DFT results

[DFT-r2SCAN] SrCa2Cd2As2Se2 (R-3m): incompressibility = 52 GPa
[DD-RSH-CAM with spin-orbit coupling] F6 Ga1 Hg3 (R-3m, No. 166): theoretical band gap = 3.75 eV